Computed values

At the r²SCAN molecular dynamics level, the recoil ejection of Si from the surface of adsorbate-free buckled-dimer Si(100)-p(2×2) surface (kick along the outward normal to the Si atom, which has 3 Si-Si bonds to the surface and is outermost, 1.18 nm² cell at 0 K) (remark: not checked against measurements) shows an estimated outward kinetic energy of the ejected Si atom after a recoil of 8.431 eV of 0.73 eV and an estimated outward kinetic energy of the ejected Si atom after a recoil of 9.17 eV of 1.73 eV.